Q: What does HISS give for Ca on In's site in bixbyite In2O3 [Ia-3] (on the In site with 6 O neighbours at a mean 2.18 Å, net spin 2 μB at charge +1 and 1 μB at charge 0) (remark: the same atoms are lower as another defect; such values missed their lab check)?
A: The vertical emission energy if radiative (electron capture at charge +1) is 1.27 eV.

Task: estimate the CCSD(T)//ωB97X-D3(BJ) result for the gas-phase reaction e + Hf(GeH₃)Cl₃ → GeH₃⁺ + HfCl₃ + 2e (remark: not checked against measurements).
Answer: thermochemical threshold energy at 0 K 10.63 eV

Task: estimate the optB88-vdW//rev-vdW-DF2 result for the reaction Al(acac)I2* → AlI2* + acac* on Al/Cu-terminated η2-CuAl(001) (axes b < c < a) (acac: acetylacetonate) (remark: the same calculation in rev-vdW-DF2 missed its lab check).
Answer: activation barrier from the adsorbed reactant 0.84 eV and energy of the transition state relative to the gas-phase reactant -1.75 eV

Q: What does ωB97X-D3(BJ) give for the transition state of the gas-phase abstraction Al(CH3CH(CH3)O)(CH3)2 + F → Al(CH3CH(CH3)O)(CH2)(CH3) + HF (doublet path)?
A: The C-H distance (breaking bond) is 1.71 Å, the C-H Mayer bond order (breaking bond) is 0.25, the F-H distance (forming bond) is 1.01 Å and the F-H Mayer bond order (forming bond) is 0.70.